## Ag4TeSe (#4)
DFT-LDA results
remark: doubtful: it includes the strain energy of another functional's geometry
enthalpy of mixing ΔH_mix from the P212121 end members Ag2Te and Ag2Se: 5.205 meV atom⁻¹

## Ag8TeSe3 (#1)
B3LYP results
remark: doubtful: it includes the strain energy of another functional's geometry
enthalpy of mixing ΔH_mix from the P212121 end members Ag2Te and Ag2Se: 3.396 meV atom⁻¹